BaClO6RbSr (space group R3m) by DFT (r2SCAN) → conduction-band effective mass 0.66 mₑ